Simulation summary

According to r²SCANh, RbLaIn2Cl6 in R3, No. 146 ((10-10) in-plane biaxial strain of +1.6%, no out-of-plane cell relaxation) has a calculated band gap of 4.56 eV.
At the DFT-PBEsol level, MnFe2S4 in C2/m, No. 12 (remark: doubtful) shows a volume of 12.8 Å³ per atom.